Ge4HfSnO8 in P2/m by r2SCAN → mean distance from the Ge site to its 6 nearest neighbours 2.507 Å
Ge₄SSe₇ in Pm, monoclinic by r2SCAN+D3(BJ) → mean distance from the Ge site to its 6 nearest neighbours 2.535 Å
GeSn₃O₈ in C2/m, monoclinic by PBEsol → mean distance from the Ge site to its 6 nearest neighbours 1.927 Å
Ge₅S₃Se₇ in Cm, monoclinic by PBE+D3(BJ) → mean distance from the Ge site to its 6 nearest neighbours 2.524 Å
SnGe3O8 in C2/m by PBE → mean distance from the Ge site to its 6 nearest neighbours 1.932 Å
HfGe3O8 in P2 by PBEsol → mean distance from the Ge site to its 6 nearest neighbours 1.918 Å
GeZr₂TiO₈ in C2/m, monoclinic by PBEsol → mean distance from the Ge site to its 6 nearest neighbours 1.931 Å
CdGeSi₂O₇ in C2, monoclinic by PBEsol → mean distance from the Ge site to its 6 nearest neighbours 1.906 Å